1. Mg3Ni2Pd (P4/mmm): r2SCAN states at the Fermi level per eV per atom of its element (Ni 3d) 0.30, states at the Fermi level per eV per atom of its element (Pd 4d) 0.15
2. orthorhombic Sc4CSe2 (No. 65): r2SCAN mean interband ε2 from 800 to 2500 nm 16
3. orthorhombic Nb4Ge2C (No. 55): r2SCAN volume 15.9 Å³ per atom
4. tetragonal AuPd6Hf (No. 123): r2SCAN shear modulus 59.2 GPa, Young's modulus 160 GPa, Poisson ratio 0.35, density 13.4 g/cm³, hydrostatic bulk modulus 183 GPa, universal anisotropy index 1.4